RbBiCl4 (space group C2/c, monoclinic) / r2SCAN+rVV10 / electron density of states mass 5.8 m_e / effective density of conduction states at 300 K 3.5e+20 per cm³ / distance to the next conduction band 0.06 eV / hole mass 2.6 m_e / hole density of states mass 3.7 m_e / effective density of valence states at 300 K 1.8e+20 per cm³
CsCoO2 (space group Cmce) / r2SCAN+U / electron density of states mass 23 m_e / effective density of conduction states at 300 K 2.8e+21 per cm³ / distance to the next conduction band of its spin 0.10 eV / hole mass 6.5 m_e / hole density of states mass 8.7 m_e / effective density of valence states at 300 K 6.4e+20 per cm³
CaPbMnBr6 (space group P-31c, trigonal) / r2SCAN+U+rVV10 / electron density of states mass 1.1 m_e / effective density of conduction states at 300 K 3e+19 per cm³ / distance to the next conduction band of its spin 0.21 eV / hole mass 3.0 m_e / hole density of states mass 3.7 m_e / effective density of valence states at 300 K 1.8e+20 per cm³
C12H9ClN4Pt (space group C2/c) / r2SCAN+rVV10 / electron density of states mass 5.8 m_e / effective density of conduction states at 300 K 3.5e+20 per cm³ / distance to the next conduction band 0.13 eV / hole mass 29 m_e / hole density of states mass 13 m_e / effective density of valence states at 300 K 1.1e+21 per cm³
Co2FePaO6 (space group R3, rhombohedral) / r2SCAN+U / electron density of states mass 16 m_e / effective density of conduction states at 300 K 1.6e+21 per cm³ / distance to the next conduction band of its spin 0.02 eV / distance to the conduction bottom of the other spin 0.59 eV / hole mass 8.1 m_e / hole density of states mass 10 m_e
SrZnSbF (space group P4/nmm, tetragonal) / DFT-r2SCAN / electron density of states mass 0.40 m_e / effective density of conduction states at 300 K 6.4e+18 per cm³ / distance to the next conduction band 1.45 eV / hole mass 0.39 m_e / hole density of states mass 3.8 m_e / effective density of valence states at 300 K 1.9e+20 per cm³
Cs3Nb2AsSe11 (space group Cc, monoclinic) / r2SCAN+rVV10 / electron density of states mass 3.3 m_e / effective density of conduction states at 300 K 1.5e+20 per cm³ / distance to the next conduction band 0.00 eV / hole mass 3.5 m_e / hole density of states mass 3.8 m_e / effective density of valence states at 300 K 1.9e+20 per cm³
K2MnBr6 (space group P21/c) / r2SCAN+U+rVV10 / electron density of states mass 0.62 m_e / effective density of conduction states at 300 K 1.2e+19 per cm³ / distance to the next conduction band of its spin 0.00 eV / distance to the conduction bottom of the other spin 2.60 eV / hole mass 1.8 m_e / hole density of states mass 3.1 m_e
NaCaTmF6 (space group P3, trigonal) / DFT-r2SCAN / electron density of states mass 0.57 m_e / effective density of conduction states at 300 K 1.1e+19 per cm³ / distance to the next conduction band 0.89 eV / hole mass 8.5 m_e / hole density of states mass 23 m_e / effective density of valence states at 300 K 2.8e+21 per cm³
niobyl phosphate (space group P4/n, tetragonal) / DFT-r2SCAN / electron density of states mass 5.0 m_e / effective density of conduction states at 300 K 2.8e+20 per cm³ / distance to the next conduction band 0.00 eV / hole mass 2.5 m_e / hole density of states mass 6.8 m_e / effective density of valence states at 300 K 4.5e+20 per cm³
MgUF6 (space group Fm-3m) / r2SCAN+U / electron density of states mass 16 m_e / effective density of conduction states at 300 K 1.6e+21 per cm³ / distance to the next conduction band of its spin 0.00 eV / distance to the conduction bottom of the other spin 0.68 eV / hole density of states mass 16 m_e / effective density of valence states at 300 K 1.7e+21 per cm³
(C6H4O2)(C6I2F4) (space group P-1, triclinic) / r2SCAN+rVV10 / electron density of states mass 5.6 m_e / effective density of conduction states at 300 K 3.4e+20 per cm³ / distance to the next conduction band 2.50 eV / hole mass 3.3 m_e / hole density of states mass 3.5 m_e / effective density of valence states at 300 K 1.7e+20 per cm³